Simulation summary

r2SCAN meta-GGA run on VMnSi (P-62m) finished: mean V Bader volume = 10.5 Å3, mean Mn Bader volume = 11.9 Å3, mean Si Bader volume = 15.8 Å3
r2SCAN meta-GGA run on Zr5Co3 (P63/mcm) finished: mean Zr Bader volume = 16.3 Å3, mean Co Bader volume = 20.6 Å3
r2SCAN meta-GGA run on ScFe2Pd9 (P4/mmm) finished: mean Sc Bader volume = 9.8 Å3, mean Fe Bader volume = 10.9 Å3, mean Pd Bader volume = 16.3 Å3
r2SCAN meta-GGA run on Zr3Ni8Cu (R3m) finished: mean Zr Bader volume = 13.3 Å3, mean Ni Bader volume = 12.9 Å3, mean Cu Bader volume = 13.6 Å3
r2SCAN meta-GGA run on SrRhSi2 (P21/m) finished: mean Sr Bader volume = 17.7 Å3, mean Rh Bader volume = 21.5 Å3, mean Si Bader volume = 19.0 Å3
r2SCAN meta-GGA run on FePt (Pmma) finished: mean Fe Bader volume = 10.0 Å3, mean Pt Bader volume = 18.0 Å3
r2SCAN meta-GGA run on ScNiAl5 (P4/mmm) finished: mean Sc Bader volume = 11.3 Å3, mean Ni Bader volume = 28.9 Å3, mean Al Bader volume = 14.4 Å3
r2SCAN meta-GGA run on BaSrGa4 (P6/mmm) finished: mean Ba Bader volume = 29.7 Å3, mean Sr Bader volume = 21.1 Å3, mean Ga Bader volume = 28.2 Å3
r2SCAN meta-GGA run on NbMo (Imma) finished: mean Nb Bader volume = 15.5 Å3, mean Mo Bader volume = 17.9 Å3
r2SCAN+rVV10 run on KInH (R-3m) finished: mean K Bader volume = 23.4 Å3, mean In Bader volume = 33.8 Å3, mean H Bader volume = 16.2 Å3
r2SCAN meta-GGA run on MnInCrS4 (Imma) finished: mean Mn Bader volume = 14.6 Å3, mean In Bader volume = 14.6 Å3, mean Cr Bader volume = 10.0 Å3, mean S Bader volume = 25.6 Å3
r2SCAN meta-GGA run on MnRh5Pt2 (I4/mmm) finished: mean Mn Bader volume = 9.7 Å3, mean Rh Bader volume = 14.3 Å3, mean Pt Bader volume = 15.6 Å3
r2SCAN meta-GGA run on Cr2N (I41/amd) finished: mean Cr Bader volume = 12.1 Å3, mean N Bader volume = 9.9 Å3
r2SCAN+rVV10 run on SrRuSb2 (P4/nmm) finished: mean Sr Bader volume = 19.4 Å3, mean Ru Bader volume = 20.6 Å3, mean Sb Bader volume = 32.5 Å3
r2SCAN meta-GGA run on Ca3Pd3Al8 (C2/m) finished: mean Ca Bader volume = 13.5 Å3, mean Pd Bader volume = 31.6 Å3, mean Al Bader volume = 16.0 Å3
r2SCAN meta-GGA run on La3Pd2Au4 (C2/m) finished: mean La Bader volume = 21.6 Å3, mean Pd Bader volume = 23.1 Å3, mean Au Bader volume = 25.8 Å3